Ba2CoS2Br2 (I4/mmm), ferromagnetic configuration
functional: PBE
V/N: 27.9 Å^3/atom

CSi2 (P3m1)
functional: BLYP
V/N: 14.0 Å^3/atom